{"formula": "amorphous InGaZnO_x (In/Ga/Zn molar ratio 4/2/3)", "case": "In atom (bonded to 6 O; 2.77 Å from the defect) at interstitial H (charge -1; as H on metal; nearest metals Ga at 1.8 Å, In at 1.8 Å, Zn at 2.5 Å, In at 2.8 Å and Ga at 2.8 Å)", "xc": "HSE06 on r2SCAN geometries", "remark": "such values missed their lab check, which had only other elements; a learned potential made the glass; usually not the lowest form at this charge; the sign means little, as η is near 1", "quadrupole coupling C_Q of ¹¹⁵In [MHz]": 134}
{"formula": "InGaZnO4 (amorphous)", "case": "In atom (bonded to 6 O; to 5 O without the defect; 3.80 Å from the defect) at interstitial H (charge -1; as H on metal; nearest metals Ga at 1.6 Å, Zn at 1.8 Å, Zn at 2.9 Å, Ga at 3.1 Å and Zn at 3.5 Å)", "xc": "r²SCAN", "remark": "such values missed their lab check, which had only other elements; a learned potential made the glass; usually not the lowest form at this charge; includes a lasting rearrangement of the glass", "quadrupole coupling C_Q of ¹¹⁵In [MHz]": 177, "field-gradient asymmetry η": 0.57}